Calculated properties

Compound & Space group & Case & Functional & Remark & Result \\
\hline
the aqueous conversion of [Y(NO3)(OH)(H2O)5]⁺ (distorted dodecahedral, singlet, ligand bound by 2 O) to [Y(NO3)(OH)(H2O)6]⁺ (dodecahedral, singlet, ligand bound by 1 O) & - & balanced by liquid water; ligand, in any protonation state: nitrate & r2SCAN-D4/SMD//B3LYP-D4 with no outer waters & not checked against measurements & standard Gibbs free energy change at 25 °C 10.2 kJ mol⁻¹ \\
hydroxylated monoclinic HfO2(-111), with 2.3 terminal OH and 2.3 bridging OH per nm² & - & reaction O-H* + O-SiH(NMe2)2* → (O)2SiH(NMe2)* + HNMe2 (later ligand exchange; following O-H* + SiH(NMe2)3 → O-SiH(NMe2)2* + HNMe2; the grafted Si is bonded to one O of the surface), lateral cell size 1.31 nm² & HSE06-D3(BJ)//r2SCAN+rVV10 & other bonds change too & theoretical thin-slab band gap with surface states for the activated complex 4.58 eV; theoretical final-state band gap Eg of the thin slab (with surface states, without any gas-phase product) 5.86 eV; vacuum-aligned highest occupied eigenvalue of the slab in the final state without any gas-phase product -7.12 eV; slab LUMO energy relative to vacuum after the reaction step (any gaseous product removed) -1.26 eV \\
gaseous GaBr3(NHMe2) & - & name: tribromo(dimethylamine)gallium & binary-encounter-Bethe (BEB) theory on G0W0 levels//ωB97X-D3(BJ) & not checked against measurements & total electron ionization cross section at 100 eV 22.8 Å²; total electron ionization cross section at 200 eV 17.7 Å²; total electron ionization cross section at 500 eV 10.4 Å²; total electron ionization cross section at 1000 eV 6.33 Å² \\
initially clean W(110) after adsorption of 10.6 I atoms per nm² & - & reaction HI(g) → I(surface) + 1/2 H2(g), A = 0.85 nm² per surface cell & rev-vdW-DF2//r2SCAN+rVV10 & r2SCAN+rVV10 missed its lab check; a rebuilt layer, which a real surface needn't reach & avg. reaction energy, zero to current coverage -1.33 eV \\
CH3CH(CH3)NC(CH2)NCH(CH3)CH3 adsorbed on Al/Cu-terminated η2-CuAl(001) (axes b < c < a) & - & - & rev-vdW-DF2 & - & q_ads (Bader) -1.60 e; Δφ on adsorption at 1.48 nm² per adsorbate -0.55 eV; highest harmonic wavenumber of the adsorbate 3112 1/cm \\
amorphous 2:1:1 indium-gallium-zinc oxide & - & H atom (neighbours In at 1.87 Å (which has 5 O), In at 2.06 Å (4 O); nearest O at 2.58 and 2.61 Å) at an O vacancy holding one H (charge -1; as H on metal; the missing O was bonded to 3 In and 1 Zn; nearest metals In at 1.8 Å, In at 2.1 Å, Zn at 2.2 Å, In at 2.3 Å and Ga at 3.2 Å) & HSE06 on r2SCAN geometries & such values missed their lab check, which had only other elements; a learned potential made the glass; it may ionize in a larger cell; metals trap two of the electrons, and in HSE06 such forms are almost never as stable as charge +1 & ²H quadrupole coupling C_Q (eQV_zz/h) 0.039 MHz; asymmetry parameter η of the electric field gradient tensor 0.47 \\
amorphous indium zinc oxide with an atomic In:Zn ratio of 1:3 & - & Zn atom (bonded to 4 O; 3.80 Å from the defect) at an O vacancy holding one H (charge -1; as H on metal; the missing O was bonded to 1 In and 3 Zn; nearest metals Zn at 1.5 Å, Zn at 1.9 Å, In at 2.2 Å, Zn at 2.7 Å and Zn at 2.9 Å) & HSE06 on r2SCAN geometries & such values missed their lab check; a learned potential made the glass; it may ionize in a larger cell; metals trap two of the electrons, and in HSE06 such forms are almost never as stable as charge +1 & C_Q(⁶⁷Zn) -16.3 MHz \\
amorphous 4:2:3 indium-gallium-zinc oxide & - & random O atom, pristine & r2SCAN with half a core hole & such values missed their lab check; a learned potential made the glass & photon energy at which the O K-edge cross-section first reaches 0.25 Mb, averaged over the 4 sites bonded to 2 In and 1 Zn (1 eV broadening, calibrated to the measured ZnO peak) 531.30 eV; photon energy at which the O K-edge cross-section first reaches 0.25 Mb, averaged over the 3 sites bonded to 2 In and 2 Zn (1 eV broadening, calibrated to the measured ZnO peak) 531.50 eV; photon energy at which the O K-edge cross-section first reaches 0.25 Mb, averaged over the 5 sites bonded to 3 In and 1 Zn (1 eV broadening, calibrated to the measured ZnO peak) 531.41 eV; photon energy at which the O K-edge cross-section first reaches 0.25 Mb, averaged over the 7 sites bonded to 1 In and 2 Ga (1 eV broadening, calibrated to the measured ZnO peak) 532.40 eV; photon energy at which the O K-edge absorption cross-section rises to 0.25 Mb (mean of the 9 sites where the absorber is bonded to 1 In, 1 Ga and 1 Zn, 1 eV broadening, calibrated on the experimental ZnO peak) 531.74 eV; O K-edge NEXAFS centroid position (528 to 548 eV, broadened by 1 eV, energy axis calibrated on the experimental ZnO peak, mean of 48 absorbing sites) 538.78 eV \\
alpha-alumina & - & F–vacancy defect pair (F_O–v_O), spin magnetic moments of 0 and 1 μB in charge states +3 and +2, respectively, metastable in charge state +2 & HISS & the pair isn't bound at some charges; this method missed its lab check & trap level Et − Ev (3+/2+) 4.44 eV; trap depth Ec − Et (3+/2+) 5.01 eV \\
amorphous HfO2 film with TiN(111) top and bottom electrodes and 5.2 × 10¹⁴ cm⁻² of extra oxygen & - & O atom (bonded to 2 Hf at 2.06 to 2.33 Å and 3 Ti at 2.22 to 2.36 Å; 1.4 Å outside the electrode's outer plane) in a stack & r2SCAN ΔSCF & atoms' shifts narrowly missed their lab check; one small model of the interface; the stack has a lower, rebuilt form; the oxide's binding energies are probably too high & O 1s CEBE (zero at EF, scale calibrated to one measured line) 531.99 eV \\
CH3OH adsorbed on O-precovered Ir(111) with 9.7 O atoms per nm² & - & lateral cell area: 1.03 nm² & rev-vdW-DF2 & the layer rearranges into a higher form than its reference, and a lower one may exist; the search may have missed a lower arrangement of the layer & d(O_ads–Ir_surf), shortest 2.24 Å; largest C-H bond length inside the adsorbate 1.10 Å; d(C–O) in the adsorbate 1.45 Å; d(O–H) in the adsorbate 0.98 Å \\
amorphous gallium zinc oxide with an atomic Ga:Zn ratio of 2:1 & - & Zn atom (bonded to 4 O; 3.78 Å from the defect) at interstitial H (charge +1; as a hydroxyl; nearest metals Ga at 2.3 Å, Ga at 2.4 Å, Ga at 2.6 Å, Ga at 3.3 Å and Ga at 3.3 Å) & r²SCAN & not checked against measurements; a learned potential made the glass; without the cell's charged background, about 0.2 eV higher per unit of positive charge; with the core hole its sign may differ & initial-state Zn 1s core-level shift (CLS) from the mean Zn binding energy in the defect-free film -0.18 eV; Zn 1s binding energy shift without final-state effects, relative to the same atom in the absence of the defect 0.15 eV \\
2H-aluminum nitride & - & S–Zr defect pair (S_N–Zr_Al), charge -1, spin 1/2, about C1 symmetry, nucleus: Al with 4 N at 1.83 to 1.91 Å, 3.12 Å from the atom with the most spin & PBEsol on HSE06 geometries & the ground state is unsure & aluminum-27 nuclear quadrupole coupling eQV_zz/h -4.94 MHz; local spin population from Voronoi analysis 0.004 electrons \\
zinc-blende GaP & F-43m & Sb on Ga's site, charge 0, atom: P with 3 Ga at 2.39 Å and 1 Sb at 2.61 Å, 2.6 Å from the defect & r²SCAN & - & P Bader charge q (ground state) -0.77 e; P Bader charge variation ΔQ with respect to the perfect lattice 0.03 e \\
titanium disilicide (TiSi2) & Cmcm, #63 & vacancy-mediated migration of Al, substituting for Si, with an Si vacancy partner, cell setting a < c < b & RPBE on r2SCAN geometries & not checked against measurements; activation energies built on it missed their lab check & energy barrier for migration parallel to [100] 0.70 eV; upper bound on Em for in-plane migration in (010) 0.71 eV; upper limit on the migration energy for diffusion in all three dimensions 1.86 eV; E_saddle,max (solute hops) − E_min (solute–vacancy pair) 0.46 eV \\
low quartz (silica) & - & Al–Na defect pair (Al_Si–Na_i), charge +1, spin 1/2, about C1 symmetry, nucleus: O with 2 Si at 1.60 to 1.63 Å, 2.57 Å from the atom with the most spin & DD-PBE0 on HSE06 geometries & HSE06, which gave the structure, may spread the hole too far & isotropic hyperfine interaction with the oxygen-17 nucleus -12.6 MHz; ¹⁷O anisotropic hfi parameter (A∥ − a)/2 -8.56 MHz; ¹⁷O nuclear quadrupole coupling e²Qq/h -5.40 MHz; local spin population from Voronoi analysis 0.043 electrons \\